Q: What does HISS give for the nitrogen interstitial (N_i) in low quartz (SiO2) (net spin moment: 1 μB for charge -2, 0 μB for charge -3, metastable defect configuration for charge -3) (remark: one charge is never the lowest (negative U); an unsure charge correction; one vibration describes it poorly; such barriers missed their lab check, and real ones can be far lower)?
A: The classical capture barrier from the configuration-coordinate curves (electron capture at charge -2) is 0.20 eV and the Marcus capture barrier (electron capture at charge -2) is 0.08 eV.

Q: What does DD-r2SCAN give for Bi on Si's site in diamond cubic Si in Fd-3m (net spin 0 μB at charge +1 and 1 μB at charge 0) (remark: depends on the cell's size; from an extrapolated curve; such barriers missed their lab check, and real ones can be far lower)?
A: The classical capture barrier from the configuration-coordinate curves (electron capture at charge +1) is 0.16 eV.

Task: estimate the DD-r2SCAN result for a platinum-for-silicon substitution (Pt_Si) in 4H-SiC (h configuration on the Si sublattice, M(q = +2) = 0 μ_B, M(q = +1) = 1 μ_B) (remark: such barriers missed their lab check, and real ones can be far lower).
Answer: classical capture barrier from the configuration-coordinate curves (hole capture at charge +1) 0.17 eV and Marcus capture barrier (hole capture at charge +1) 0.14 eV

Task: estimate the DD-r2SCAN result for a gold-for-gallium substitution (Au_Ga) in InGaZnO4 in #10 (cation-ordered structure, total magnetic moment 1 μB for q = +1 and 0 μB for q = 0) (remark: such barriers missed their lab check, and real ones can be far lower).
Answer: classical capture barrier from the configuration-coordinate curves (electron capture at charge +1) 1.03 eV, Marcus capture barrier (electron capture at charge +1) 1.03 eV and Marcus capture barrier (hole capture at charge 0) 0.03 eV

Task: estimate the HSE06 hybrid DFT result for a lithium-for-gallium substitution (Li_Ga) in monoclinic Ga2O3 (Ga sublattice position coordinated by 4 O atoms, mean separation 1.84 Å, total spin magnetization 2 μB (charge state 0), 1 μB (charge state -1)) (remark: the carrier changes its orbital on the way; the host also self-traps holes; from an extrapolated curve; such barriers missed their lab check, and real ones can be far lower).
Answer: classical capture barrier from the configuration-coordinate curves (hole capture at charge -1) 0.01 eV

Q: What does HSE06 hybrid DFT give for the carbon interstitial (C_i) in monoclinic HfO2 in #14 (net spin moment: 1 μB for charge -3, 0 μB for charge -4, metastable defect configuration for charge -3) (remark: one charge is never the lowest (negative U); the same atoms are lower as another defect; such barriers missed their lab check, and real ones can be far lower)?
A: The classical capture barrier from the configuration-coordinate curves (electron capture at charge -3) is 0.04 eV and the Marcus capture barrier (electron capture at charge -3) is 0.06 eV.

Task: estimate the DD-r2SCAN result for a tellurium-for-oxygen substitution (Te_O) in monoclinic ZrO2 (oxygen site having 3 zirconium neighbours, mean distance 2.09 Å, excess of spin-up over spin-down worth 1 μB at charge +3 and 0 μB at charge +2, charge +3 relaxed to a metastable form) (remark: it has rearranged away from the named sites; one charge is never the lowest (negative U); such barriers missed their lab check, and real ones can be far lower).
Answer: classical capture barrier from the configuration-coordinate curves (electron capture at charge +3) 1.85 eV and Marcus capture barrier (electron capture at charge +3) 1.96 eV

Task: estimate the r2SCAN meta-GGA result for a vacancy–arsenic defect pair (V_Ga–As_N) in α-GaN (total spin moment of 1 μB in the -2 charge state and 0 μB in the -3 charge state) (remark: one charge would lose its carrier to a band; such barriers missed their lab check, and real ones can be far lower).
Answer: classical capture barrier from the configuration-coordinate curves (electron capture at charge -2) 0.21 eV and Marcus capture barrier (electron capture at charge -2) 0.21 eV

Q: What does HSE06 hybrid DFT give for a vacancy on the arsenic sublattice (V_As) in zinc blende GaAs in #216 (total spin moment of 1 μB in the 0 charge state and 0 μB in the -1 charge state) (remark: one charge is never the lowest (negative U); one vibration describes it poorly; such barriers missed their lab check, and real ones can be far lower)?
A: The classical capture barrier from the configuration-coordinate curves (electron capture at charge 0) is 0.00 eV, the Marcus capture barrier (electron capture at charge 0) is 0.01 eV and the Marcus capture barrier (hole capture at charge -1) is 0.00 eV.

Task: estimate the DD-r2SCAN result for a vacancy on the oxygen sublattice (V_O) in zircon-type HfSiO4 (total spin moment of 0 μB in the +2 charge state and 1 μB in the +1 charge state) (remark: one charge is never the lowest (negative U); one vibration describes it poorly; such barriers missed their lab check, and real ones can be far lower).
Answer: classical capture barrier from the configuration-coordinate curves (hole capture at charge +1) 0.73 eV and Marcus capture barrier (hole capture at charge +1) 0.33 eV

Q: What does r2SCAN meta-GGA give for a vacancy on the nitrogen sublattice (V_N) in Si2N2O in #36 (total spin moment of 0 μB in the +3 charge state and 1 μB in the +2 charge state) (remark: the same atoms are lower as another defect; one charge is never the lowest (negative U); one vibration describes it poorly; such barriers missed their lab check, and real ones can be far lower)?
A: The classical capture barrier from the configuration-coordinate curves (hole capture at charge +2) is 0.68 eV.

Q: What does HISS give for a vacancy–silicon defect pair (V_N–Si_N) in beta-Si3N4 (3-fold Si-coordinated N site (mean distance 1.73 Å) and 3-fold Si-coordinated N site (mean distance 1.74 Å), total magnetic moment 0 μB for q = 0 and 1 μB for q = -1, metastable configuration for q = -1) (remark: one charge is never the lowest (negative U); such barriers missed their lab check, and real ones can be far lower)?
A: The classical capture barrier from the configuration-coordinate curves (electron capture at charge 0) is 0.89 eV and the Marcus capture barrier (electron capture at charge 0) is 0.70 eV.

Q: What does HSE06 hybrid DFT give for Y on Al's site next to a vacancy of Al in wurtzite AlN in P63mc (net spin 2 μB at charge -1 and 1 μB at charge -2, in a metastable form at charge -2) (remark: the carrier changes its orbital on the way; from an extrapolated curve; such barriers missed their lab check, and real ones can be far lower)?
A: The classical capture barrier from the configuration-coordinate curves (electron capture at charge -1) is 2.16 eV.

Q: What does HSE06 hybrid DFT give for a vacancy on the oxygen sublattice (V_O) in hexagonal La2O3 (O sublattice position coordinated by 6 La atoms, mean separation 2.73 Å, total spin magnetization 0 μB (charge state 0), 1 μB (charge state -1)) (remark: one charge is never the lowest (negative U); from an extrapolated curve; such barriers missed their lab check, and real ones can be far lower)?
A: The classical capture barrier from the configuration-coordinate curves (electron capture at charge 0) is 0.14 eV and the Marcus capture barrier (electron capture at charge 0) is 0.14 eV.

Q: What does r2SCAN meta-GGA give for a platinum-for-gallium substitution (Pt_Ga) in CuAu-I ordered In0.5Ga0.5As in #115 (total spin moment of 0 μB in the +1 charge state and 1 μB in the 0 charge state) (remark: the spin is unsure; from an extrapolated curve; such barriers missed their lab check, and real ones can be far lower)?
A: The classical capture barrier from the configuration-coordinate curves (hole capture at charge 0) is 0.01 eV.

Task: estimate the DD-r2SCAN result for a rhenium-for-silicon substitution (Re_Si) in zinc blende Si0.5Ge0.5 (ordered compound, not a random alloy, M_tot(q = 0) = 1 μB, M_tot(q = -1) = 0 μB) (remark: from an extrapolated curve; such barriers missed their lab check, and real ones can be far lower).
Answer: classical capture barrier from the configuration-coordinate curves (hole capture at charge -1) 0.97 eV